Calculated properties

* the reaction CO* → C* + O* on Rh(111) precovered with 9.9 CO per nm², 1.01 nm² cell: rev-vdW-DF2 C-O separation at the saddle point for the dissociating bond 1.86 angstrom, magnitude of the imaginary frequency at the transition state in the rigid-slab approximation 386 cm-1, Bader charge on the adsorbate in the transition state (net) -0.81 e, ΔZPE‡ (forward) -0.10 eV
* reaction cyclo[C(CH(CH3)2)CHCHC(CH3)(O)CHCH]* → cymene* + O* on Ru(10-11), cymene: p-cymene: rev-vdW-DF2 C-O separation at the saddle point for the dissociating bond 2.00 angstrom, magnitude of the imaginary frequency at the transition state in the rigid-slab approximation 308 cm-1, Bader charge on the adsorbate in the transition state (net) -1.03 e, ΔZPE‡ (forward) -0.06 eV
* loss of a C atom from COH* to the Mo(110) surface, leaving OH* + C*: rev-vdW-DF2 C-O separation at the saddle point for the dissociating bond 1.86 angstrom, magnitude of the imaginary frequency at the transition state in the rigid-slab approximation 395 cm-1, Bader charge on the adsorbate in the transition state (net) -1.33 e, ΔZPE‡ (forward) -0.04 eV
* CHC(O)CF(O)O* → CHC(O)CFO* + O* on Cu(111): rev-vdW-DF2 C-O separation at the saddle point for the dissociating bond 1.86 angstrom, magnitude of the imaginary frequency at the transition state in the rigid-slab approximation 268 cm-1, Bader charge on the adsorbate in the transition state (net) -1.66 e, ΔZPE‡ (forward) -0.03 eV